Calculated properties

According to hybrid DFT (HSE06), the point defect K_Ba (next to 4 Al and 8 Ga) in ordered BaGa1.5Al0.5 (space group Fmmm, #69) (1 of 8 replaced) has a DOS within ~0.4 eV of EF of 0.465 states/eV per atom.

According to DFT-PBEsol, the point defect W_Sc (9-fold site) in Sc6Ru5Sn (space group C2/m, #12) (1 of 12 replaced) has a DOS within ~0.4 eV of EF of 0.429 states/eV per atom.

According to DFT (r2SCAN), the point defect Ag_Cu in WPd3Cu2 (space group P4/mmm, #123) (1 of 8 replaced) has a DOS within ~0.4 eV of EF of 0.581 states/eV per atom.

According to r²SCAN+rVV10, the point defect Hf_Zr in Zr2PbO2 (space group I4/mmm, #139) (dopant: Hf, 25%) has a DOS within ~0.4 eV of EF of 0.408 states/eV per atom.

According to r²SCAN+D3(BJ), TaMoS2Se2 (space group P2/m, #10) has a DOS within ~0.4 eV of EF of 0.473 states/eV per atom.

According to DFT-PBEsol, the point defect Au_Ru in NbRuNiAl (space group F-43m, #216) (1 of 8 replaced) has a DOS within ~0.4 eV of EF of 0.884 states/eV per atom.

At the DFT (r2SCAN) level, a neutral H interstitial in Y3Pt12Ga (space group P4/mmm) (32-atom cell) shows a DOS within ~0.4 eV of EF of 0.545 states/eV per atom.

According to DFT (r2SCAN), the point defect Va_In^0 in La2ZnIn (space group P4/mmm, #123) (supercell of 32 atoms) has a DOS within ~0.4 eV of EF of 0.865 states/eV per atom.